DFT results

[PBE0-D3(BJ)//ωB97X-D3(BJ)] process SeO₃(g) + e⁻ → SeO₂(g) + O⁺(g) + 2e⁻ (remark: not checked against measurements): thermochemical threshold Eth(0 K) = 15.88 eV
[r²SCAN-D4//ωB97X-D3(BJ)] gas-phase dissociative electron attachment e⁻ + Zr(OMe)4(CO) → Zr(OMe)4⁻ + CO (remark: not checked against measurements): thermochemical threshold Eth(0 K) = 0.47 eV
[PBE0-D3(BJ)//ωB97X-D3(BJ)] the gas-phase ion-pair formation e⁻ + SnCpMe3 → SnMe3⁺ + Cp⁻ + e⁻ (remark: not checked against measurements): thermochemical threshold Eth(0 K) = 6.96 eV
[r²SCAN-D4//ωB97X-D3(BJ)] gas-phase electron-impact dissociative ionization e + IrH(PF₃) → Ir(PF₃)⁺ + H + 2e (remark: not checked against measurements; includes a large, rough spin-orbit shift): thermochemical threshold Eth(0 K) = 11.12 eV
[r²SCAN-D4//ωB97X-D3(BJ)] e + TiCl₄(PH₃) → PH₃ + TiCl₄+ + 2e (dissociative ionization, gas phase) (remark: not checked against measurements): thermochemical threshold Eth(0 K) = 11.27 eV
[CCSD(T)//ωB97X-D3(BJ)] the gas-phase dissociative ionization e⁻ + ZnCl(OSiH3) → Zn(OSiH3) + Cl⁺ + 2 e⁻ (remark: not checked against measurements): thermochemical threshold Eth(0 K) = 17.42 eV
[ωB97M-V//ωB97X-D3(BJ)] e + PtBr(CO)₂ → CO + PtBr(CO)+ + 2e (dissociative ionization, gas phase) (remark: not checked against measurements): thermochemical threshold Eth(0 K) = 10.52 eV
[r²SCAN-D4//ωB97X-D3(BJ)] gas-phase ion-pair dissociation e⁻ + HfF₃(NH₂) → HfF₂(NH₂)⁺ + F⁻ + e⁻ (remark: not checked against measurements): thermochemical threshold Eth(0 K) = 10.79 eV
[CCSD(T)//ωB97X-D3(BJ)] dissociative electron capture by gaseous GeI₄ to give GeI₃⁻ and atomic iodine (remark: not checked against measurements): thermochemical threshold Eth(0 K) = -1.51 eV
[CCSD(T)//ωB97X-D3(BJ)] gas-phase dissociative electron attachment e⁻ + BMe2(iPr) → BMe(iPr) + CH3⁻ (remark: not checked against measurements): thermochemical threshold Eth(0 K) = 4.34 eV
[CCSD(T)//ωB97X-D3(BJ)] the gas-phase dissociative ionization e⁻ + HOCH2CH2OH → HOCH2CH2O + H⁺ + 2 e⁻, parent molecule: ethylene glycol: thermochemical threshold Eth(0 K) = 18.08 eV
[B2GP-PLYP-D3(BJ)//ωB97X-D3(BJ)] gas-phase ion-pair formation e⁻ + MgH(vinyl) → MgH⁺ + C2H3⁻ + e⁻ (remark: not checked against measurements): thermochemical threshold Eth(0 K) = 9.42 eV